Calculated properties

BN4SbSi (R3) was studied in DFT (PBEsol), where its volume equals 15 Å³/atom.